Calculated properties

With r2SCAN+rVV10, we obtain for the band of the antisymmetric C-H stretch of CH3 bonded to Al (2 modes per cell) at the reacting site before the step Cl* + AlMe2* → AlMe2Cl (earlier: AlMe2Cl monomer dissociates at its bond to Cl) on bare Ir(111) surface (slab model with a cell area of 1.0 nm²) (remark: such values missed their lab check in r2SCAN+rVV10) an intensity-weighted harmonic frequency ΣI_iω_i/ΣI_i of 3098 1/cm, a Morse-corrected vibrational frequency of 2971 1/cm and a ν̃_harm with H replaced by ²H of 2291 1/cm. Calculations on tetragonal (P42/nmc) HfO2 with Nd on 6.25% of the cation sites and compensating vacancies on 1.56% of the O sites (clamped to the polar phase's (111) plane at -2% biaxial strain, in its own lowest orientation, one quasi-random Hf30Nd2O63 cell) with LDA (remark: not checked against measurements; the tetragonal cell is distorted, and is tetragonal only on average) yield a smallest pseudocubic lattice constant of 5.024 angstrom, an intermediate-length cell edge in the pseudocubic setting of 5.049 angstrom and a maximum pseudocubic lattice parameter of 5.094 angstrom. Calculations on the tantalum interstitial in beta-Si3N4 (spin state with total moment 2 μB for defect charge +1 and 1 μB for defect charge 0) with r²SCAN (remark: such values missed their lab check) yield a reorganization energy in charge state +1, from the optimized geometry of charge state 0 of 0.65 eV, a Huang–Rhys factor for lattice relaxation after the charge-state change 0 → +1, evaluated in charge state +1 of 9.6, an effective phonon frequency ħΩ for charge state +1 in the +1/0 configuration coordinate diagram of 56 meV, a reorganization energy in charge state 0, from the optimized geometry of charge state +1 of 0.60 eV, a Huang–Rhys factor for lattice relaxation after the charge-state change +1 → 0, evaluated in charge state 0 of 9.0 and an effective phonon frequency ħΩ for charge state 0 in the +1/0 configuration coordinate diagram of 53 meV. Calculations on an O atom (bonded to 3 Al at 1.73 to 1.82 Å; 3.3 Å from the defect's centre; 4.1 Å into the amorphous Al2O3 from the interface) at an O vacancy with 2 N in place of 2 O beside it (charge +5; spin moment 1 μB; 0.9 Å into the amorphous Al2O3 from the interface) in a stack of amorphous Al2O3/amorphous InGaZn4O7 heterostructure with HSE06 (remark: one small model of the interface; includes a wider rearrangement of the stack; atoms move off their sites) yield an IAO partial charge on O in the ground state of -0.91 e. With DD-r2SCAN, we obtain for a pair made of a substitutional boron dopant and a substitutional gallium dopant in Si (spin state with total moment 1 μB for defect charge -1 and 0 μB for defect charge -2) (remark: the pair isn't bound at some charges; from an extrapolated curve; such values missed their lab check) a reorganization energy in charge state -1, from the optimized geometry of charge state -2 of 0.12 eV and a Huang–Rhys factor for lattice relaxation after the charge-state change -2 → -1, evaluated in charge state -1 of 5.5. Calculations on a near-interface Ge dangling bond backed by three Ge, SiO2 on Ge(001) (1.1 Å into the Ge from interface 2, total charge 0, reaction: Ge• + HF → Ge-F + H) with r²SCAN (remark: one path at one site in one model; not checked against measurements) yield a ΔE_rxn of 1.83 eV. Calculations on tantalum diffusing by the vacancy mechanism in ZrC in Fm-3m, no. 225 (on the Zr sublattice, in a pair with one Zr vacancy) with PBEsol on r2SCAN geometries (remark: not checked against measurements; a lower path may be missing; activation energies built on it missed their lab check) yield a migration energy for three-dimensional diffusion of 5.56 eV and a highest saddle-point energy for solute jumps, relative to the most stable solute–vacancy pair of 5.23 eV. Calculations on the etch step *PdBr + *Br → PdBr2(g) (the Pd is an adatom, and takes Br from the terrace) on Pd(111) at a terrace loading of 1.0 Br/nm² (in-plane supercell area: 1.05 nm2) with r2SCAN+rVV10 (remark: not checked against measurements; another form of the site takes a further ligand with no barrier; r2SCAN+rVV10's magnetism here may be an artefact) yield a reaction energy with the adsorbed products as the final state of -0.12 eV and a reaction energy to the adsorbed product in its lowest form found of -0.34 eV. With DD-PBE0 on HSE06 geometries, we obtain for Al on C's site next to B on C's site in C in Fd-3m (charge -1, spin 1/2, about C3v symmetry, nucleus: C with 1 B at 1.54 Å and 3 C at 1.54 Å, 1.54 Å from the atom with the most spin, mean of 3 alike) an isotropic HFCC for ¹³C of -10.3 MHz, a dipolar part of the ¹³C hyperfine interaction, (A∥ − A_iso)/2 of 2.80 MHz and a net spin within the atom's Voronoi cell of 0.019 electrons. With r2SCAN+rVV10, we obtain for the band of the antisymmetric deformation of CH3 bonded to Al (mixed with the antisymmetric deformation of CH3 bonded to Al and Mo; 2 modes per cell) at the reacting site after the step AlMe3 → AlMe2* + Me* on bare Mo(110) surface (slab model with a cell area of 1.1 nm²) (remark: not checked against measurements; the product may have lower forms) an infrared band strength per cell for out-of-plane polarisation of 2.0 km/mol. Calculations on a pair made of aluminum incorporated on the silicon sublattice and scandium incorporated on the silicon sublattice in 4H-SiC in P63mc, no. 186 (4H polytype, charge -1, spin 1/2, on the hexagonal site of Si and the quasi-cubic site of Si, about Cs symmetry, nucleus: Al with 4 C at 1.95 to 1.99 Å, part of the defect, 1.99 Å from the atom with the most spin) with r2SCAN on HSE06 geometries (remark: the isotropic part lacks core polarization) yield an isotropic component of the aluminum-27 hyperfine interaction of -24.0 MHz and a ²⁷Al dipolar hyperfine coupling b (A_∥ = a_iso + 2b) of 1.85 MHz. Calculations on Fe on B's site in BN in F-43m (charge 0, spin 5/2, about Td symmetry, nucleus: Fe with 4 N at 1.81 Å, part of the defect and with the most spin) with PBEsol on HSE06 geometries yield a net spin within the atom's Voronoi cell of 3.622 electrons.